non-crystalline Al2O3 with 7.2 surface OH groups per square nanometer, reaction SiPh(OMe)3 → SiPh(OMe)2* + OMe* (SiPh(OMe)3 = trimethoxy(phenyl)silane), in-plane cell area 2.22 nm², pressure of the gas 10 Pa by transition-state theory on rev-vdW-DF2//r2SCAN+rVV10 (remark: this method missed its lab check on sticking probabilities; a product has no bond to the surface, and might desorb; one patch of a glass that a learned potential made; the product can fall back, so it assumes a further step that takes 1 s; the slab has a lower form; with estimated vibrations) -> log10 of the site-normalised net rate (s⁻¹) at 150 °C, parallel reactions not considered -5.5, log10 of the site-normalised net rate (s⁻¹) at 250 °C, parallel reactions not considered -7.6, log10 of the site-normalised net rate (s⁻¹) at 350 °C, parallel reactions not considered -9.1, log10 of the site-normalised net rate (s⁻¹) at 450 °C, parallel reactions not considered -10.1
α-quartz silica, Zr-for-Si substitution (Zr_Si) by DD-RSH-CAM (remark: less sure for a partly filled d or f shell; the host's gap may be too wide) -> (+/0) defect level above the top of the valence band 2.09 eV, donor ionization energy (+/0) 8.84 eV
O_i defect in amorphous In-Ga-Zn oxide, cation ratio In:Ga:Zn = 2:1:3, at a site where it rests at charge 0 as a peroxide ion, with O bonded to Zn at 1.99 Å, Zn at 2.01 Å, Zn at 2.41 Å, and O bonded to Zn at 2.05 Å, Zn at 2.18 Å, In at 2.27 Å, Fermi level at the conduction band minimum, against ½O2 by HSE06 hybrid DFT (remark: a learned potential made the glass; not checked against measurements, and a related check on crystals missed; a single hole may be bound too weakly; one site in one model) -> formation energy at charge -1 0.61 eV
the reaction CHCHCH* → C2H2* + CH* on Si-terminated tetragonal MoSi2(112) by RPBE//rev-vdW-DF2 (remark: the surface itself rearranges) -> activation energy from the adsorbed reactant 1.26 eV